Simulation summary

[rVV10] ordered W0.25Mo0.75O3 (Pm, monoclinic), uniaxially strained by -1.5% along [100]: m_e* = 0.79 m0